First-principles data

We ran HSE06 hybrid DFT on a neutral In vacancy (site 3 of 4) in In4GaAl2As7 (R3m, rhombohedral) (42-atom supercell, referenced to the pure elements) (remark: doubtful: it includes the strain energy of another functional's geometry) and found that its defect formation energy is 3.9 eV.
We ran MS-PBEl on Zr-site Hf in Zr2PdAl3 (R-3m, rhombohedral) (1 of 8 replaced) (remark: doubtful: it includes the strain energy of another functional's geometry) and found that its substitution energy is 0.2 eV.
We ran PET-OMat-S (machine-learned potential) on Y-site Gd in YPt3Ga3 (R-3, rhombohedral) (1 of 4 replaced) and found that its substitution energy is 0.3 eV.
We ran HSE06 hybrid DFT on V3MoRu12 (Imm2, orthorhombic) and found that its calculated band gap is 0.0 eV.
When a (111) slab of CmPd3 (Pm-3m, cubic) (slab thickness = 4.7 Å) is calculated with HSE06 hybrid DFT (remark: not the ground state; doubtful), the work function is 3.8 eV.
We ran HSE06 hybrid DFT on MgCdZn2Se4 (Cm) and found that its calculated band gap is 2.1 eV.
When a (001) slab of Ni4Au2Si7 (C2/m, monoclinic) (slab thickness = 7.5 Å) is calculated with GGA-PBEsol, the density of states within about 0.2 eV of the Fermi level is 0.467 states/eV per atom.
When a (101) slab of Cu2O (P43212, tetragonal) (slab thickness = 3.5 Å) is calculated with HSE06 hybrid DFT (remark: doubtful: it includes the strain energy of another functional's geometry), the surface energy is 0.6 J/m².
When Ta10Nb3 (P-1, triclinic) is calculated with GGA-PBEsol, the lowest optical phonon at the zone centre (negative if imaginary) is 75.16 cm⁻¹.
When Ga-site Hg (next to 3 As and 1 P) in Ga3Al3PAs5 (Pmm2, orthorhombic) (1 of 6 replaced) is calculated with DFT-LDA (remark: doubtful), the substitution energy is 1.5 eV.
We ran GGA-PBEsol on a neutral Pb vacancy (site 1 of 3) in Pb3SnSSe3 (Pmm2) (32-atom cell) and found that its calculated gap between filled and empty levels is 0.000 eV.
When a (100) slab of orthorhombic YNiO3 (slab thickness = 5.5 Å) is calculated with HSE06 hybrid DFT, the net moment is 0.2 μB per atom.
We ran r2SCAN+rVV10 on neutral Si on the Te site in TaSiTe (P4/nmm, tetragonal) (supercell of 24 atoms) and found that its mean outward shift of the defect site's first shell of neighbours is -0.022 Å and its largest shift of a host atom is 0.023 Å.
We ran SevenNet-l3i5 (machine-learned potential) on a (001) slab of Ca5Pt2 (C2/c, monoclinic) (slab thickness = 7.5 Å) and found that its surface energy is 0.5 J/m².
When the (100) surface of Cu8Ge (I4/mmm) (15.3 Å film) is calculated with GGA-PBEsol, the work function is 4.4 eV.
When In2SeS (Imm2, orthorhombic) is calculated with HISS, the calculated smallest direct gap is 1.803 eV and the hole mass (harmonic mean over directions) is 0.344 m_e.
We ran r2SCAN meta-GGA on Sr2LaCoMnO7 (I4mm) and found that its density of states within about 0.4 eV of the Fermi level is 0.166 states/eV per atom, its spin polarisation near the Fermi level is 8.61 % and its largest spin moment on one atom is 2.810 μB.
We ran PET-MAD-S 1.6 (machine-learned potential) on Ga substituting for Ge in SrPt4Ge12 (Im-3) (1 in 24) and found that its substitution energy is -0.1 eV.
When Pb2CdSn2S5 (C2/m, monoclinic) is calculated with HSE06 hybrid DFT, the lattice constant a is 7.124 Å, the lattice constant b is 4.113 Å and the lattice constant c is 16.88 Å.
When CaPbSn2S4 (Imma) is calculated with GGA-PBEsol, the calculated band gap is 0.0 eV.
When a neutral Cl vacancy in MgAgCl3 (R-3, rhombohedral) (supercell of 40 atoms) is calculated with HSE06 hybrid DFT (remark: doubtful), the calculated widest gap near the Fermi level is 1.802 eV.
When a (001) slab of RbClF (I4/mmm, tetragonal) (slab thickness = 9.2 Å) is calculated with r2SCAN meta-GGA, the electron affinity is 2.8 eV.
We ran r2SCAN meta-GGA on Zr3Co4Ge2Si2 (Immm, orthorhombic) and found that its lattice constant a is 3.776 Å, its lattice constant b is 6.497 Å and its lattice constant c is 12.83 Å.
When La-site Zr (site 1 of 2) in La2TaNbO8 (P2, monoclinic) (1 of 4 replaced) is calculated with r2SCAN+rVV10, the net spin moment of the cell is 1 μB and the largest spin moment on one atom is 0.779 μB.